DFT results

Si(110), with one H on each top Si atom, etch step (*Si)(*SiH)2Si(NH2) + HCl(g) → (*Si)(*SiH)SiCl(NH2) + *SiH2 (HCl breaking the Si-Si chain bond), 1.25 nm² cell by HSE06-D3(BJ)//r²SCAN+rVV10 (remark: not checked against measurements) → adsorption energy before reaction (negative if bound) -0.43 eV, reaction energy (from the separated reactants to the product) 0.86 eV, reaction energy (from the separated reactants to the product, at the best site found) 0.48 eV
hydroxylated alpha-Al₂O₃ (0001) surface with 15.3 bridging OH groups per square nanometre, reaction O-AlMe(OiPr)* + O3 → O-Al(OiPr)(OOOMe)* (oxidant's insertion; following O-H* + AlMe2(OiPr) → O-AlMe(OiPr)* + CH4; the grafted Al is bonded to one O and one OH of the surface), 1.37 nm² cell by rev-vdW-DF2//r²SCAN+rVV10 (remark: not checked against measurements) → adsorption energy before reaction (negative if bound) -0.45 eV
α-cristobalite SiO2(101) with 4.9 single silanols per nm², reaction La-O-H* + GaMe3 → La-O-GaMe2* + CH4 (next cycle's ligand exchange; following O-H* + LaCp3 → O-La(C5H5)2* + CpH and then O-La(C5H5)2* + H2O → O-La(C5H5)(OH)* + CpH and then O-La(C5H5)(OH)* + H2O → O-La(OH)2* + CpH; the grafted La is bonded to two O and two OH of the surface), 1.63 nm² cell by HSE06-D3(BJ)//r²SCAN+rVV10 (remark: not checked against measurements; the starting surface has a lower form) → adsorption energy before reaction (negative if bound) -1.31 eV, reaction energy (from the separated reactants to the separated products) -1.13 eV, reaction energy (from the separated reactants to the separated products, at the best site found) -1.27 eV, reaction energy (from the separated reactants to the adsorbed products, before desorption) -1.24 eV, desorption energy of the gaseous product 0.11 eV
β-phase Si₃N₄ (0001) surface functionalized with NH₂ at 6.0 groups/nm² and NH at 6.0 groups/nm², etch step (*N)SiF3 + CHF3(g) → *N(CHF2) + SiF4(g) (CHF3 breaking the last Si-N back bond; once the site has reacted with 2 HF), 1.50 nm² cell by HSE06-D3(BJ)//r²SCAN+rVV10 with a ωB97M-V cluster correction (remark: not checked against measurements) → adsorption energy before reaction (negative if bound) -0.32 eV, reaction energy (from the separated reactants to the separated products) -0.30 eV, reaction energy (from the separated reactants to the adsorbed products, before desorption) -0.68 eV